According to r2SCAN meta-GGA, N4 Pa3 Y1 (P4/nmm, #129) has a modulus of rigidity of 105 GPa and a Young's modulus of 270 GPa.
According to GGA-PBEsol, Ac1 N1 O2 Zr1 (Pnma, #62) has a modulus of rigidity of 96 GPa and a Young's modulus of 244 GPa.
At the r2SCAN meta-GGA level, C1 Co1 Th1 (P42/mmc, #131) shows a modulus of rigidity of 44 GPa and a Young's modulus of 120 GPa.
At the r2SCAN meta-GGA level, Na1 Pd1 Si1 (P4/nmm, #129) shows a modulus of rigidity of 23 GPa and a Young's modulus of 59 GPa.